According to LDA, cubic perovskite SrNbO3 [Pm-3m] has a density of states within about 0.4 eV of the Fermi level of 0.243 states/eV per atom, a shear modulus (Hill average) of 96.08 GPa, a Young's modulus (Hill average) of 250.1 GPa, an elastic constant C11 of 430.1 GPa, an elastic constant C12 of 99.42 GPa and an elastic constant C44 of 65.72 GPa.
According to PBE+D3, the (010) surface of Lu2InAl2As [Amm2] (4.2 Å film) has a density of states within about 0.2 eV of the Fermi level of 0.633 states/eV per atom.